DFT results

r2SCAN+rVV10 gives the etch step CH3F(g) → CH3 (on 2 Ag) + F (on 3 Ag) (CH3F breaking its C-F bond) on Ag(111) at zero adsorbate coverage (surface unit cell of 1.15 nm²) a F-C separation at the saddle point (bond broken in the reaction) of 2.06 Å and a lower bound on the imaginary-mode wavenumber of the transition state of 426 cm⁻¹.